Relaxed structures from a DFT study of interstitial H in amorphous In-Hf oxide (In:Hf = 5:1)

They can include metastable forms and reference structures, such as a clean host or a free molecule. Learned potentials proposed many of the starting structures, and made any amorphous part.

A periodic cell (HHf10In50O95, charge +1), relaxed in HSE06:
156
Lattice="12.5907 0 0 0 12.5907 0 0 0 12.5907" pbc="T T T"
O 9.746 11.598 0.047
O 7.228 3.805 0.053
In 8.347 7.805 0.077
O 9.416 5.991 0.182
In 2.371 9.75 0.205
O 6.359 7.105 0.512
In 11.255 10.217 0.475
In 6.909 1.522 0.562
In 10.414 0.835 0.747
O 2.251 7.712 0.786
O 2.143 2.101 0.902
O 4.947 2.252 0.944
O 6.538 12.13 0.881
Hf 0.978 0.42 1.048
O 1.076 5.238 1.162
Hf 0.285 7.416 1.201
In 8.104 10.889 1.238
In 3.072 5.891 1.331
H 10.799 6.032 1.306
In 5.825 4.161 1.575
In 4.932 11.067 1.682
O 12.571 11.37 1.746
O 11.991 1.582 1.961
In 12.159 3.838 2.019
O 9.696 3.683 2.12
O 11.587 8.77 2.117
O 11.239 5.968 2.196
O 8.505 7.606 2.247
O 3.143 10.083 2.172
O 9.157 0.791 2.428
O 3.801 4.194 2.431
O 6.419 9.704 2.384
In 3.399 2.003 2.59
O 6.928 2.402 2.614
In 6.225 7.541 2.579
O 9.615 10.543 2.598
In 9.076 5.623 2.807
O 4.145 6.872 2.927
O 4.443 0.114 2.951
O 6.814 5.476 2.981
O 1.759 0.525 3.24
O 1.13 7.416 3.204
In 9.714 8.681 3.532
In 12.458 10.204 3.483
Hf 8.753 2.483 3.611
In 2.997 8.527 3.634
O 0.548 3.26 3.76
In 12.385 1.141 4.017
O 7.319 12.006 4.067
In 9.445 12.018 4.111
In 6.024 1.036 4.151
In 3.988 4.926 4.289
In 3.102 11.723 4.365
O 4.301 2.654 4.454
O 8.884 4.333 4.51
O 1.659 10.038 4.498
In 6.644 10.129 4.521
O 10.271 1.55 4.657
O 6.286 7.907 4.658
O 4.491 10.063 4.726
O 11.688 11.743 4.664
In 12.449 7.049 4.755
O 9.161 6.824 4.876
O 11.358 8.869 4.91
O 8.624 9.611 5.061
O 11.784 5.138 5.23
In 7.171 5.986 5.228
O 7.543 2.033 5.26
O 2.291 5.018 5.427
O 4.744 0.213 5.679
Hf 0.685 3.828 5.701
O 3.127 7.919 5.709
O 5.222 5.483 5.755
O 12.561 1.845 6.026
In 9.886 5.047 6.214
O 9.551 11.878 6.224
In 4.04 2.084 6.429
In 5.096 8.461 6.353
O 2.405 11.82 6.448
O 0.701 7.415 6.569
In 9.151 8.236 6.569
In 1.877 9.565 6.562
In 10.534 1.286 6.743
O 6.393 10.514 6.822
In 11.281 10.76 6.751
O 2.114 2.616 6.997
O 7.646 4.8 6.998
In 2.585 6.385 7.094
O 7.225 7.632 7.124
In 7.672 2.658 7.247
In 1.236 0.659 7.428
O 10.105 3.302 7.403
O 10.496 6.724 7.358
Hf 4.668 11.676 7.427
O 5.513 2.901 7.632
O 0.623 4.917 7.593
Hf 8.025 11.565 7.612
In 5.493 5.015 7.742
O 3.734 9.796 7.651
O 0.255 9.896 7.77
O 8.769 0.902 7.91
O 9.535 9.857 7.902
O 11.804 12.579 7.854
O 4.588 7.176 7.954
O 6.357 0.15 8.095
O 3.814 0.864 8.181
Hf 12.344 6.736 8.268
O 3.403 4.9 8.469
In 1.716 3.617 8.856
O 1.618 7.519 8.947
In 6.923 7.564 9.115
O 0.134 2.331 9.277
O 7.345 2.515 9.39
In 10.842 3.43 9.378
In 3.579 8.535 9.356
Hf 5.333 1.51 9.47
O 1.407 12.51 9.484
O 11.418 8.037 9.619
O 4.673 11.547 9.628
O 6.156 5.7 9.667
O 8.226 11.264 9.689
O 11.851 5.262 9.815
O 10.434 1.454 10.037
O 5.767 9.041 9.971
In 0.392 9.373 10.011
Hf 12.054 0.292 10.057
In 9.743 9.629 10.07
In 8.492 0.9 10.193
O 8.608 7.664 10.289
O 11.499 10.914 10.276
O 5.031 3.371 10.441
O 9.298 4.439 10.495
In 4.06 5.353 10.502
O 2.352 9.922 10.462
In 7.135 4.149 10.605
Hf 2.956 11.983 10.583
O 3.744 1.193 10.845
O 2.165 4.136 10.873
In 10.392 6.553 10.901
In 6.35 11.031 10.854
O 6.544 0.584 10.977
O 3.858 7.319 11.018
In 0.398 4.815 11.719
In 5.346 8.421 11.97
O 10.057 8.846 12.026
O 12.28 0.535 12.069
In 3.564 2.836 12.084
O 12.097 6.621 12.137
O 7.293 9.68 12.226
O 8.859 1.762 12.263
O 0.384 9.213 12.349
O 4.477 10.287 12.297
O 2.249 11.904 12.489
O 11.55 3.609 12.58
In 9.431 3.862 12.588
O 4.296 4.892 12.579

A periodic cell (HHf10In50O95, charge +1), relaxed in r2SCAN:
156
Lattice="12.5907 0 0 0 12.5907 0 0 0 12.5907" pbc="T T T"
O 7.157 3.739 0.013
In 9.303 3.771 0.01
O 9.655 11.56 0.018
H 11.303 4.913 0.123
In 8.306 7.747 0.088
In 2.294 9.7 0.179
O 9.331 5.888 0.293
In 6.848 1.489 0.506
O 6.313 7.047 0.5
In 11.166 10.181 0.504
O 2.128 7.649 0.678
In 10.416 0.75 0.779
O 6.463 12.08 0.765
O 2.086 2.108 0.874
Hf 0.961 0.41 1.047
O 4.897 2.219 0.974
O 1.091 5.214 1.097
In 3.077 5.924 1.301
Hf 0.194 7.36 1.282
In 8.017 10.848 1.264
In 5.755 4.123 1.56
In 4.84 11.086 1.667
O 12.454 11.405 1.758
O 12 1.669 1.925
O 9.866 3.625 2.07
In 12.285 3.876 2.114
O 11.497 8.736 2.132
O 3.063 10.07 2.126
O 8.451 7.543 2.288
O 6.35 9.699 2.345
O 3.666 4.196 2.413
O 9.184 0.778 2.453
O 6.987 2.395 2.539
In 3.289 2.055 2.632
In 9.476 5.689 2.581
O 11.57 5.976 2.616
In 6.166 7.519 2.565
O 9.574 10.514 2.572
O 4.397 0.142 2.931
O 4.078 6.945 2.89
O 6.372 5.413 3.094
O 1.724 0.497 3.216
O 1.141 7.555 3.195
In 12.451 10.171 3.485
Hf 8.79 2.521 3.572
In 9.656 8.682 3.583
In 2.983 8.58 3.668
O 0.766 3.183 3.759
O 7.282 12.002 3.945
In 12.371 1.136 4.006
In 6.024 1.07 4.09
In 9.416 11.994 4.105
In 4.138 5.006 4.215
O 8.844 4.475 4.296
O 4.415 2.682 4.411
In 3.094 11.753 4.393
O 1.645 10.096 4.533
In 6.606 10.139 4.505
In 12.335 6.937 4.608
O 6.339 7.926 4.628
O 11.653 11.748 4.642
O 10.302 1.642 4.651
O 4.459 10.061 4.68
O 9.237 6.88 4.922
O 11.351 8.894 4.93
In 7.227 5.928 5.063
O 8.601 9.679 5.096
O 7.59 2.056 5.215
O 11.785 4.992 5.293
O 2.381 4.99 5.369
O 4.753 0.214 5.655
Hf 0.775 3.801 5.689
O 3.149 7.921 5.741
O 5.244 5.642 5.775
O 12.587 1.823 6.032
In 9.861 5.026 6.173
O 9.536 11.909 6.209
In 4.095 2.113 6.39
O 0.649 7.357 6.443
In 5.145 8.401 6.36
O 2.433 11.813 6.494
In 9.141 8.225 6.6
In 1.863 9.524 6.581
In 10.563 1.268 6.736
In 11.27 10.72 6.702
O 6.365 10.527 6.8
O 2.158 2.614 6.946
O 7.702 4.784 6.888
In 2.588 6.342 7.045
O 7.206 7.66 7.134
In 7.718 2.629 7.236
O 10.07 3.276 7.399
O 10.468 6.67 7.404
Hf 4.643 11.677 7.423
In 1.255 0.664 7.452
O 5.568 2.918 7.609
O 0.706 4.928 7.587
Hf 8.012 11.549 7.604
In 5.561 5.042 7.696
O 3.736 9.799 7.654
O 0.215 9.825 7.781
O 8.803 0.862 7.945
O 9.518 9.864 7.911
O 11.812 12.535 7.857
O 4.64 7.191 8.024
O 6.361 0.17 8.065
O 3.811 0.909 8.159
Hf 12.353 6.747 8.184
O 3.465 4.884 8.429
In 1.793 3.587 8.812
O 1.632 7.51 8.875
In 6.851 7.614 9.118
O 0.186 2.301 9.211
In 10.894 3.444 9.342
Hf 5.333 1.51 9.447
O 7.387 2.511 9.372
In 3.559 8.534 9.354
O 1.411 12.467 9.514
O 6.186 5.697 9.65
O 11.404 8.008 9.607
O 4.674 11.582 9.613
O 8.189 11.251 9.7
O 11.911 5.271 9.796
Hf 12.053 0.269 10.045
O 5.719 9.09 9.996
In 0.339 9.381 10.015
O 10.47 1.496 10.054
In 9.69 9.624 10.089
In 8.523 0.878 10.181
O 8.555 7.626 10.297
O 11.441 10.925 10.283
O 5.046 3.352 10.425
O 9.338 4.462 10.513
In 4.124 5.352 10.466
O 2.314 9.899 10.473
In 7.147 4.144 10.566
Hf 2.965 11.954 10.618
O 3.736 1.179 10.844
O 2.238 4.124 10.821
In 10.341 6.534 10.846
In 6.322 11.059 10.911
O 6.546 0.621 10.962
O 3.833 7.305 11.033
In 0.593 5.033 11.583
In 5.317 8.434 11.992
O 10.023 8.772 12.025
O 12.249 0.555 12.068
In 3.552 2.821 12.086
O 11.95 6.558 12.206
O 7.266 9.624 12.227
O 8.871 1.71 12.27
O 0.289 9.207 12.339
O 4.422 10.321 12.252
O 2.215 11.889 12.509
O 11.536 3.96 12.558
O 4.3 4.876 12.56

A periodic cell (HHf10In50O95, charge +1), relaxed in HSE06:
156
Lattice="12.5907 0 0 0 12.5907 0 0 0 12.5907" pbc="T T T"
In 9.276 3.793 0.004
O 11.503 3.998 0.011
In 8.32 7.788 0.069
O 9.713 11.56 0.058
H 11.269 4.947 0.161
O 9.324 5.919 0.248
In 2.312 9.7 0.177
In 6.866 1.49 0.528
O 6.332 7.119 0.482
In 11.231 10.186 0.465
O 2.137 7.65 0.713
In 10.413 0.77 0.792
O 2.139 2.091 0.875
O 6.51 12.106 0.869
Hf 0.961 0.431 1.039
O 4.924 2.235 0.968
O 1.096 5.191 1.127
In 8.063 10.849 1.245
In 3.083 5.913 1.306
Hf 0.205 7.333 1.322
In 5.798 4.143 1.571
In 4.885 11.06 1.664
O 12.473 11.426 1.748
O 12 1.69 1.929
O 9.796 3.659 2.065
O 11.576 8.782 2.107
O 3.118 10.03 2.114
In 12.222 3.92 2.157
O 8.518 7.626 2.245
O 3.751 4.196 2.417
O 6.392 9.704 2.364
O 9.18 0.799 2.458
In 3.355 2.011 2.599
O 6.962 2.398 2.568
In 9.363 5.701 2.584
O 11.5 5.989 2.619
In 6.216 7.534 2.554
O 9.568 10.536 2.619
O 4.419 0.108 2.938
O 6.752 5.473 2.901
O 4.131 6.889 2.899
O 1.737 0.512 3.214
O 1.177 7.445 3.216
In 12.447 10.211 3.478
Hf 8.774 2.53 3.585
In 2.995 8.54 3.642
In 9.666 8.701 3.6
O 0.673 3.22 3.802
In 12.376 1.151 4.002
In 6.024 1.054 4.118
O 7.3 12.014 4.065
In 9.426 12.028 4.113
In 3.978 4.953 4.262
O 4.33 2.65 4.429
O 8.897 4.446 4.356
In 3.105 11.733 4.377
O 1.659 10.073 4.487
In 6.621 10.13 4.51
In 12.331 6.939 4.619
O 6.324 7.892 4.63
O 11.673 11.765 4.646
O 10.283 1.619 4.659
O 4.474 10.043 4.686
O 9.192 6.877 4.922
O 11.37 8.883 4.882
In 7.227 5.88 5.02
O 8.591 9.649 5.119
O 7.555 2.085 5.218
O 11.77 5.027 5.337
O 2.319 4.981 5.45
O 4.745 0.211 5.662
Hf 0.707 3.791 5.745
O 5.276 5.497 5.676
O 3.123 7.902 5.712
O 12.57 1.81 6.036
In 9.845 5.038 6.198
O 9.564 11.894 6.214
In 5.12 8.398 6.335
In 4.063 2.09 6.411
O 0.618 7.354 6.464
In 1.871 9.525 6.539
O 2.427 11.798 6.461
In 9.086 8.209 6.603
In 10.546 1.28 6.741
In 11.272 10.734 6.721
O 6.376 10.531 6.799
O 7.677 4.793 6.899
O 2.126 2.576 6.996
In 2.548 6.365 7.088
In 7.686 2.649 7.228
O 7.159 7.679 7.162
In 1.244 0.62 7.426
O 10.081 3.289 7.41
O 10.434 6.685 7.414
Hf 4.661 11.662 7.416
O 5.538 2.918 7.605
O 0.661 4.909 7.632
O 3.745 9.774 7.625
Hf 8.02 11.55 7.584
In 5.516 5.047 7.66
O 0.247 9.869 7.746
O 8.771 0.884 7.898
O 4.571 7.139 7.942
O 9.528 9.85 7.898
O 11.809 12.562 7.86
O 6.36 0.146 8.083
O 3.825 0.876 8.163
Hf 12.321 6.74 8.197
O 3.434 4.865 8.443
In 1.764 3.578 8.84
O 1.627 7.501 8.862
In 6.891 7.576 9.139
O 0.142 2.345 9.294
In 3.56 8.517 9.323
Hf 5.333 1.492 9.45
O 7.358 2.497 9.366
In 10.858 3.455 9.361
O 1.41 12.506 9.502
O 6.167 5.681 9.618
O 11.426 8.029 9.607
O 4.671 11.556 9.612
O 8.214 11.255 9.675
O 11.867 5.286 9.833
Hf 12.05 0.309 10.047
O 10.432 1.485 10.031
O 5.733 9.051 9.967
In 0.36 9.406 9.997
In 9.73 9.631 10.061
In 8.502 0.881 10.166
O 8.586 7.635 10.296
O 11.462 10.941 10.259
O 5.036 3.347 10.428
O 2.34 9.904 10.429
In 7.126 4.133 10.549
O 9.302 4.439 10.515
In 4.107 5.339 10.461
Hf 2.958 11.956 10.604
O 3.752 1.169 10.848
O 2.218 4.125 10.842
In 6.343 11.033 10.84
In 10.362 6.557 10.882
O 6.554 0.584 10.971
O 3.848 7.3 10.994
In 0.571 5.003 11.618
In 5.309 8.444 11.961
O 10.034 8.808 12.003
O 12.242 0.59 12.069
In 3.58 2.82 12.081
O 11.985 6.571 12.221
O 7.27 9.67 12.205
O 8.87 1.718 12.279
O 0.334 9.241 12.273
O 4.432 10.313 12.258
O 2.195 11.882 12.487
O 7.145 3.736 12.583
O 4.296 4.884 12.559

A periodic cell (HHf10In50O95, charge -1), relaxed in r2SCAN:
156
Lattice="12.5907 0 0 0 12.5907 0 0 0 12.5907" pbc="T T T"
O 9.689 11.613 0.026
O 7.243 3.786 0.091
In 8.28 7.777 0.11
In 2.28 9.751 0.228
O 9.361 5.96 0.262
In 11.227 10.228 0.447
In 6.905 1.533 0.574
O 6.29 7.053 0.554
In 10.418 0.838 0.743
O 2.144 7.726 0.819
O 2.089 2.123 0.894
O 6.515 12.136 0.89
Hf 0.981 0.416 1.042
O 4.92 2.231 0.97
O 1.181 5.192 1.025
In 8.054 10.854 1.237
In 3.109 5.946 1.272
Hf 0.192 7.305 1.289
In 5.769 4.154 1.566
In 4.887 11.095 1.711
O 12.582 11.346 1.717
O 12.003 1.605 1.936
In 12.326 3.832 1.954
O 9.813 3.694 2.101
O 11.518 8.767 2.108
O 3.084 10.124 2.172
O 8.446 7.605 2.301
O 9.155 0.93 2.43
O 3.669 4.196 2.405
O 11.7 5.862 2.404
O 6.396 9.713 2.394
In 9.604 5.771 2.488
In 3.324 2.06 2.636
O 6.955 2.45 2.609
In 6.202 7.51 2.634
O 9.603 10.678 2.588
O 4.081 6.958 2.897
O 4.44 0.16 2.961
O 1.763 0.518 3.217
O 6.295 5.39 3.186
O 1.09 7.564 3.27
In 9.759 8.851 3.498
In 12.504 10.251 3.491
Hf 8.763 2.643 3.6
O 0.723 3.203 3.733
In 2.961 8.575 3.661
In 12.397 1.2 4.003
In 6.045 1.083 4.134
O 7.327 12.018 4.091
In 9.454 12.177 4.088
In 4.155 5.006 4.206
O 10.213 6.92 4.253
O 4.396 2.686 4.441
O 8.874 4.621 4.388
In 3.121 11.761 4.394
O 1.682 10.128 4.545
In 6.629 10.126 4.548
O 11.653 11.886 4.551
O 10.24 1.701 4.689
In 12.326 6.958 4.699
O 6.293 7.895 4.706
O 4.481 10.078 4.72
H 9.491 6.811 4.916
O 11.453 9.159 5.017
O 8.576 9.433 5.1
O 7.559 2.141 5.247
In 7.16 5.884 5.196
O 2.373 4.992 5.34
O 11.79 4.956 5.379
O 4.764 0.226 5.683
Hf 0.78 3.797 5.673
O 3.112 7.931 5.733
O 5.178 5.563 5.865
O 12.565 1.833 6.044
O 9.525 11.827 6.187
In 9.858 4.886 6.305
In 4.075 2.114 6.418
In 5.077 8.41 6.419
O 0.661 7.358 6.516
O 2.441 11.822 6.498
In 1.847 9.537 6.587
In 10.562 1.216 6.749
In 8.974 8.161 6.728
In 11.253 10.622 6.664
O 6.381 10.526 6.824
O 2.138 2.601 6.964
O 7.664 4.718 7.047
In 2.604 6.297 7.031
In 7.679 2.563 7.305
O 10.454 6.667 7.302
O 7.028 7.648 7.265
In 1.228 0.649 7.444
Hf 4.639 11.679 7.431
O 10.071 3.187 7.486
O 0.757 4.941 7.612
Hf 8.013 11.529 7.623
O 5.538 2.864 7.674
O 3.726 9.799 7.682
In 5.538 4.986 7.788
O 0.232 9.843 7.823
O 11.802 12.478 7.834
O 8.798 0.822 7.948
O 9.451 9.833 7.935
O 4.444 7.15 8.045
O 6.357 0.164 8.09
O 3.795 0.882 8.183
Hf 12.341 6.717 8.235
O 3.448 4.814 8.469
In 1.76 3.555 8.852
O 1.497 7.546 9.025
O 0.158 2.255 9.213
In 6.819 7.588 9.263
O 7.376 2.468 9.442
In 10.87 3.377 9.433
In 3.495 8.515 9.398
Hf 5.316 1.483 9.49
O 1.396 12.451 9.496
O 11.308 7.997 9.586
O 4.669 11.585 9.624
O 6.129 5.683 9.733
O 8.167 11.231 9.728
O 11.858 5.235 9.77
Hf 12.041 0.209 10.043
In 0.345 9.304 10.03
O 10.447 1.406 10.06
O 5.644 9.062 10.059
In 9.686 9.597 10.097
In 8.495 0.828 10.235
O 11.432 10.881 10.286
O 8.544 7.615 10.369
O 5.048 3.331 10.465
O 9.311 4.464 10.508
In 4.047 5.339 10.491
O 2.333 9.921 10.498
In 7.134 4.118 10.639
Hf 2.947 11.959 10.601
O 3.7 1.189 10.85
O 2.185 4.104 10.856
In 10.364 6.525 10.915
In 6.287 11.03 10.919
O 6.514 0.579 11.017
O 3.769 7.29 11.095
In 0.41 4.852 11.648
O 12.272 0.48 12.06
In 3.543 2.83 12.103
O 12.065 6.633 12.12
In 5.248 8.418 12.066
O 9.997 8.834 12.066
O 8.861 1.753 12.246
O 7.236 9.64 12.25
O 0.317 9.25 12.267
O 4.443 10.335 12.31
O 11.589 3.572 12.487
O 2.258 11.92 12.508
In 9.47 3.829 12.584
O 4.333 4.878 12.56

A periodic cell (HHf10In50O95, charge -1), relaxed in HSE06:
156
Lattice="12.5907 0 0 0 12.5907 0 0 0 12.5907" pbc="T T T"
O 7.233 3.79 0.074
In 8.284 7.797 0.119
O 9.72 11.61 0.058
O 9.357 5.977 0.237
In 2.282 9.754 0.232
In 11.243 10.217 0.443
In 6.912 1.533 0.587
O 6.299 7.102 0.565
In 10.414 0.84 0.752
O 2.142 7.724 0.836
O 2.121 2.109 0.897
Hf 0.981 0.419 1.029
O 4.934 2.244 0.963
O 1.202 5.176 1.019
O 6.527 12.155 0.958
In 8.061 10.868 1.227
In 3.111 5.938 1.292
Hf 0.192 7.281 1.315
In 5.782 4.153 1.568
In 4.901 11.079 1.721
O 12.589 11.352 1.704
O 12.01 1.617 1.92
In 12.338 3.831 1.936
O 9.744 3.7 2.074
O 11.542 8.781 2.111
O 3.091 10.117 2.168
O 11.68 5.823 2.324
O 8.458 7.588 2.301
O 9.174 0.926 2.443
O 3.702 4.197 2.424
O 6.403 9.711 2.398
In 9.607 5.76 2.484
In 3.356 2.05 2.627
O 6.947 2.44 2.611
O 9.573 10.661 2.6
In 6.207 7.512 2.654
O 4.083 6.96 2.895
O 4.443 0.153 2.962
O 1.768 0.537 3.216
O 6.319 5.399 3.18
O 1.082 7.509 3.291
In 9.75 8.846 3.504
In 12.485 10.286 3.487
Hf 8.757 2.641 3.61
In 2.946 8.568 3.648
O 0.675 3.223 3.74
In 12.388 1.218 3.988
In 6.043 1.074 4.142
O 7.33 12.025 4.136
In 9.451 12.169 4.092
In 4.2 4.99 4.222
O 10.275 6.927 4.206
O 8.939 4.582 4.401
In 3.113 11.76 4.377
O 4.38 2.668 4.454
O 1.666 10.125 4.52
In 6.613 10.132 4.549
O 11.636 11.917 4.496
O 10.227 1.694 4.7
O 6.241 7.945 4.712
O 4.463 10.11 4.718
In 12.335 7.012 4.762
H 9.566 6.802 4.877
O 11.458 9.183 5.017
O 8.563 9.44 5.084
O 7.536 2.147 5.242
In 7.233 5.94 5.225
O 2.419 4.954 5.368
O 11.826 5.001 5.414
O 4.758 0.234 5.687
Hf 0.782 3.802 5.678
O 3.085 7.942 5.71
O 5.243 5.569 5.852
O 12.571 1.837 6.027
O 9.557 11.81 6.193
In 9.864 4.907 6.316
In 4.056 2.094 6.428
In 5.036 8.395 6.418
O 2.429 11.825 6.469
O 0.677 7.369 6.564
In 1.857 9.564 6.567
In 10.56 1.226 6.742
In 8.88 8.097 6.674
In 11.221 10.579 6.695
O 6.391 10.558 6.802
O 2.125 2.572 6.992
In 2.587 6.288 7.024
O 7.651 4.683 7.098
In 7.658 2.56 7.294
O 10.471 6.668 7.323
O 6.936 7.743 7.334
In 1.208 0.625 7.414
Hf 4.66 11.674 7.419
O 10.108 3.204 7.478
O 0.788 4.954 7.638
Hf 8.024 11.52 7.606
O 5.522 2.841 7.671
O 3.729 9.797 7.675
In 5.528 4.959 7.771
O 0.249 9.876 7.799
O 11.798 12.499 7.824
O 8.782 0.835 7.904
O 9.427 9.775 7.902
O 4.344 7.134 8.016
O 6.364 0.141 8.112
O 3.81 0.854 8.188
Hf 12.329 6.712 8.266
O 3.46 4.782 8.483
In 1.756 3.546 8.862
O 1.455 7.576 9.085
O 0.132 2.29 9.254
In 6.831 7.564 9.308
O 7.361 2.446 9.441
In 10.849 3.381 9.435
In 3.473 8.502 9.393
Hf 5.322 1.46 9.494
O 1.39 12.484 9.477
O 11.3 8.011 9.602
O 4.673 11.575 9.634
O 6.123 5.662 9.71
O 8.193 11.223 9.708
O 11.832 5.238 9.787
Hf 12.034 0.229 10.033
O 10.421 1.401 10.041
In 0.353 9.315 10.026
O 5.646 9.039 10.069
In 9.71 9.582 10.066
In 8.484 0.823 10.224
O 11.434 10.888 10.246
O 8.551 7.613 10.387
O 5.054 3.32 10.476
O 9.293 4.442 10.513
In 4.047 5.32 10.489
O 2.348 9.932 10.482
In 7.126 4.098 10.624
Hf 2.937 11.967 10.578
O 3.71 1.186 10.854
O 2.176 4.104 10.86
In 10.376 6.542 10.944
In 6.303 11.003 10.875
O 6.53 0.539 11.024
O 3.796 7.275 11.072
In 0.409 4.858 11.65
O 12.267 0.495 12.051
In 3.556 2.827 12.101
O 12.097 6.649 12.112
In 5.236 8.418 12.065
O 9.991 8.851 12.057
O 0.333 9.288 12.239
O 7.241 9.667 12.246
O 8.858 1.748 12.254
O 4.441 10.309 12.339
O 11.581 3.6 12.491
O 2.247 11.916 12.482
In 9.458 3.836 12.576
O 4.323 4.881 12.567

A periodic cell (HHf10In50O95, charge -1), relaxed in r2SCAN:
156
Lattice="12.5907 0 0 0 12.5907 0 0 0 12.5907" pbc="T T T"
In 9.497 3.898 0.049
O 4.336 4.923 0.013
O 11.58 3.524 0.065
O 7.26 3.828 0.085
O 9.648 11.61 0.051
In 8.296 7.806 0.234
In 2.27 9.698 0.196
O 9.329 5.992 0.394
In 6.901 1.522 0.54
In 11.154 10.211 0.509
O 6.316 7.031 0.593
In 10.418 0.859 0.703
O 2.094 7.68 0.806
O 6.399 12.096 0.769
O 2.104 2.05 0.86
Hf 0.964 0.359 1.025
O 4.937 2.236 0.97
O 1.089 5.22 1.168
In 3.056 5.911 1.333
Hf 0.122 7.337 1.251
In 7.989 10.95 1.345
In 5.773 4.164 1.56
In 4.822 11.03 1.722
O 0.001 11.267 1.736
O 11.991 1.525 1.948
In 12.219 3.839 2.089
O 11.355 8.696 2.074
O 9.851 3.739 2.199
O 2.956 10.161 2.239
O 9.089 0.901 2.356
O 3.674 4.151 2.408
O 8.374 7.583 2.42
O 6.333 9.677 2.419
In 3.293 2.016 2.624
O 6.943 2.454 2.585
O 11.615 5.962 2.603
O 9.596 10.614 2.575
In 9.511 5.798 2.719
In 6.111 7.501 2.664
O 4.014 6.977 2.908
O 4.422 0.103 2.993
O 1.749 0.458 3.134
O 6.208 5.384 3.252
O 0.913 7.854 3.275
In 12.57 10.128 3.501
Hf 8.752 2.595 3.568
In 9.712 8.789 3.562
O 0.769 3.139 3.698
In 2.88 8.57 3.681
O 7.329 11.971 3.82
In 12.438 1.136 3.997
In 9.477 12.139 4.035
In 6.048 1.045 4.108
In 4.185 4.867 4.242
O 8.665 4.611 4.401
In 3.05 11.708 4.366
O 4.347 2.569 4.462
In 6.635 10.159 4.538
O 10.266 1.646 4.581
In 12.094 6.904 4.582
O 11.685 11.83 4.56
O 6.288 7.865 4.742
O 4.484 10.034 4.689
O 9.889 6.916 4.776
O 1.663 10.125 4.776
O 11.362 9.2 4.983
O 8.551 9.559 5.104
O 7.615 2.009 5.207
O 2.345 4.994 5.205
O 11.739 4.846 5.286
In 7.058 5.925 5.318
Hf 0.793 3.785 5.65
O 3.082 7.819 5.709
O 5.087 0.137 5.776
O 12.539 1.865 6.008
O 5.042 5.546 5.963
O 9.475 11.872 6.136
In 9.823 4.866 6.193
In 4.972 8.553 6.295
O 2.572 12.515 6.255
In 3.918 1.84 6.403
O 0.447 7.302 6.368
In 9.325 8.273 6.57
In 11.278 10.722 6.616
In 10.506 1.194 6.67
In 1.663 9.124 6.705
O 6.368 10.404 6.88
O 7.544 4.593 6.956
In 2.66 6.189 6.967
O 2.154 2.72 7.053
O 7.622 7.277 7.051
H 10.885 7.865 7.246
In 7.652 2.476 7.25
O 9.887 3.067 7.317
In 1.136 0.806 7.496
O 0.848 4.976 7.454
Hf 4.674 11.682 7.481
O 5.463 2.702 7.62
O 3.563 9.92 7.562
Hf 8.015 11.48 7.659
In 5.529 4.794 7.819
O 0.183 9.937 7.849
O 11.737 12.515 7.812
O 8.769 0.753 7.989
O 10.598 5.564 7.982
O 4.898 7.407 8.014
O 9.426 9.955 7.988
O 6.353 0.069 8.248
Hf 12.289 6.622 8.155
O 3.794 0.767 8.35
O 3.483 4.943 8.52
O 1.841 7.595 8.501
In 1.64 3.721 8.931
In 6.887 7.57 8.961
O 0.15 2.233 9.058
In 10.836 3.611 9.174
In 3.63 8.615 9.316
O 7.394 2.559 9.397
Hf 5.341 1.52 9.519
O 1.314 12.455 9.486
O 11.568 7.852 9.643
O 6.19 5.686 9.675
O 4.633 11.364 9.704
O 12.372 5.008 9.8
O 8.15 11.287 9.815
Hf 11.965 0.309 10.011
O 10.452 1.613 10.011
O 5.842 9.041 10.046
In 0.274 9.452 10.016
In 8.524 0.911 10.2
O 8.572 7.692 10.214
In 9.553 9.694 10.16
O 11.343 10.942 10.284
O 5.072 3.369 10.465
In 4.103 5.365 10.534
O 2.283 9.886 10.456
Hf 2.914 11.972 10.527
In 7.217 4.187 10.636
O 9.424 4.588 10.562
O 3.791 1.124 10.918
O 2.253 4.077 10.935
In 10.328 6.639 10.939
O 6.557 0.652 11.016
O 3.793 7.339 11.002
In 6.305 11.059 10.991
In 0.418 4.742 11.774
O 12.241 0.49 12.034
In 5.35 8.346 11.977
O 10.017 8.765 12.024
In 3.567 2.807 12.102
O 8.868 1.813 12.241
O 11.967 6.505 12.193
O 0.258 9.205 12.311
O 7.298 9.65 12.33
O 4.407 10.154 12.397
O 2.223 11.86 12.441
